Computed values

Calculations on Gd3O6Ti (Ia-3) with r2SCAN+U yield an E_f of -3.60 eV atom⁻¹. Calculations on Cs4Sb2IBr2Cl9 (P4/mmm) with HSEsol yield a computed E_g^dir of 0.54 eV and a density ρ of 3.80 g/cm3. With r²SCAN, we obtain for rhodium orthovanadate (Cmmm) a mean atomic volume of 10.0 A^3/atom. With r2SCAN+U, we obtain for O6Ti2W (P4_2/mnm) a density ρ of 6.39 g/cm3 and an energy above the lowest-energy combination of other phases of 20 meV/atom. With r²SCAN, we obtain for MnN2Ti (P3m1) an E_f of -1.23 eV atom⁻¹. Calculations on AgFePd6(111) (Fm-3m) with r²SCAN yield a surface formation energy of 1.42 J/m2. With r2SCAN+rVV10, we obtain for AgAlHg6Te8 (P-42m) a net magnetization of 0.00 μB per atom. Calculations on C3MnTh2Y (P4/mmm) with r²SCAN yield an E_f of -0.38 eV atom⁻¹.